First-principles data

Q: What does r2SCAN+rVV10 give for the reaction O-Zr(C5H5)(NMe2)2* + H2O → O-Zr(C5H5)(NMe2)(OH)* + HNMe2 (co-reactant's ligand exchange; following O-H* + ZrCp(NMe2)3 → O-Zr(C5H5)(NMe2)2* + HNMe2; the grafted Zr is bonded to one O and one OH of the surface) on amorphous HfO2 with 6.7 × 10¹⁴ OH groups/cm² (slab area 1.19 nm² per cell) (remark: one patch of a glass that a learned potential made)?
A: The zero-point vibrational energy (ZPVE) correction to the barrier from the adsorbed state is -0.05 eV, the ZPE correction to the TS energy (relative to separated reactants) is 0.04 eV, the zero-point vibrational energy (ZPVE) correction to the adsorption energy prior to reaction is 0.10 eV and the ΔZPE (separated reactants → separated products) is 0.09 eV.

Task: estimate the r2SCAN+rVV10 result for the reaction SbH* → Sb* + H* (decomposition of an adsorbed fragment; the group's H moves to a surface Si atom that is two bonds from its site) bridging the two atoms of one dimer (Si and Si) on otherwise clean Si0.5Ge0.5(001)-(2×1) coherently strained to Si (−2.0% strain) (periodic surface cell, 2.36 nm²) (remark: one random arrangement of the alloy).
Answer: ZPVE correction to the activation barrier -0.05 eV and ΔZPE of reaction 0.04 eV

Q: What does r2SCAN+rVV10 give for the reaction N-H* + InEt3 → N-InEt2* + C2H6 (first ligand exchange) on (0001) face of β-Si3N4 bearing 6.0 NH2 and 6.0 NH per 100 Å² (slab area 1.50 nm² per cell)?
A: The zero-point vibrational energy (ZPVE) correction to the barrier from the adsorbed state is -0.15 eV, the ZPE correction to the TS energy (relative to separated reactants) is -0.12 eV, the zero-point vibrational energy (ZPVE) correction to the adsorption energy prior to reaction is 0.03 eV and the ΔZPE (separated reactants → separated products) is 0.03 eV.

Task: estimate the r2SCAN+rVV10 result for the etch step *TiF + HCl(g) → *TiF-Cl + H (on 1 O) (HCl splitting its H-Cl bond) on fluorinated rutile TiO2(110), with 5.2 terminal F and 5.2 bridging F per nm² (1.15 nm² cell) (remark: sensitive to the slab's thickness; the surface is metastable, as it has a lower form).
Answer: zero-point energy contribution to the activation energy from the adsorbed state -0.02 eV, ZPE correction to the transition-state energy (vs. separated reactants) 0.01 eV, zero-point energy contribution to the adsorption energy prior to reaction 0.03 eV and ΔZPE of reaction (separated reactants → product) 0.16 eV

Q: What does r2SCAN+rVV10 give for the reaction O-AlMe2* + H2O → O-AlMe(OH)* + CH4 (co-reactant's ligand exchange; following O-H* + AlMe3 → O-AlMe2* + CH4; the grafted Al is bonded to one O and one OH of the surface) on amorphous Ta2O5 with 4.7 × 10¹⁴ OH groups/cm² (slab area 1.27 nm² per cell) (remark: one patch of a glass that a learned potential made)?
A: The zero-point vibrational energy (ZPVE) correction to the barrier from the adsorbed state is -0.10 eV, the ZPE correction to the TS energy (relative to separated reactants) is 0.03 eV, the zero-point vibrational energy (ZPVE) correction to the adsorption energy prior to reaction is 0.13 eV and the ΔZPE (separated reactants → separated products) is 0.07 eV.

Q: What does r2SCAN+rVV10 give for the etch step *WOF + *F → WOF2(g) (the W is an adatom, and takes F from the terrace) on W(110) + 0.9 F nm⁻² (terrace) (1.13 nm^2 surface supercell)?
A: The zero-point vibrational energy correction to the activation barrier is 0.00 eV.

Task: estimate the r2SCAN+rVV10 result for the reaction AlCl2* → AlCl* + Cl* (decomposition of an adsorbed fragment; the group's Cl moves to a surface Si atom that is three or more bonds from its site) at neighbouring atoms of two dimers in one row (Si-AlCl2 and Si-Cl) on otherwise clean Si(001)(2×1) (slab area 2.36 nm² per cell) (remark: the surface rearranged as it relaxed).
Answer: ZPVE correction to the barrier 0.02 eV and zero-point correction to the reaction energy 0.02 eV

Task: estimate the r2SCAN+rVV10 result for the etch step (*C)2(*CH)CH + CF3(g) → (*C)2(*CH)C• + CHF3(g) (CF3• taking H) on diamond(100)-(2×1), with one H on each dimer atom (supercell cross-section 1.01 nm²).
Answer: zero-point contribution to the activation barrier measured from the adsorbed reactant -0.16 eV, zero-point energy correction to the TS energy with respect to the isolated reactants -0.15 eV, zero-point contribution to the adsorption energy of the reactant 0.01 eV and ΔZPE of reaction (isolated reactants to isolated products) 0.01 eV